DFT results

At the HSE06 + spin-orbit coupling level, conduction electrons in orthorhombic KGeON in #29 shows a peak τ-scaled power factor σS²/τ at 300 K of 2.5 ×10¹⁰ W/(m K² s), a peak τ-scaled power factor σS²/τ at 600 K of 7.0 ×10¹⁰ W/(m K² s) and a peak τ-scaled power factor σS²/τ at 900 K of 13 ×10¹⁰ W/(m K² s). According to r2SCAN + spin-orbit coupling, p-type conduction in monoclinic MgAl2Te2Se2 in #5 has a peak τ-scaled power factor σS²/τ at 300 K of 24 ×10¹⁰ W/(m K² s), a peak τ-scaled power factor σS²/τ at 600 K of 41 ×10¹⁰ W/(m K² s) and a peak τ-scaled power factor σS²/τ at 900 K of 47 ×10¹⁰ W/(m K² s). According to HSE06 + spin-orbit coupling, p-type conduction in tetragonal Sc2VO4(AsO4) in #119 has a peak τ-scaled power factor σS²/τ at 300 K of 9.7 ×10¹⁰ W/(m K² s), a peak τ-scaled power factor σS²/τ at 600 K of 29 ×10¹⁰ W/(m K² s) and a peak τ-scaled power factor σS²/τ at 900 K of 44 ×10¹⁰ W/(m K² s). According to HSE06 + spin-orbit coupling, conduction electrons in monoclinic BaMg2Si2O7 in #15 has a peak τ-scaled power factor σS²/τ at 300 K of 2.7 ×10¹⁰ W/(m K² s), a peak τ-scaled power factor σS²/τ at 600 K of 7.6 ×10¹⁰ W/(m K² s) and a peak τ-scaled power factor σS²/τ at 900 K of 14 ×10¹⁰ W/(m K² s).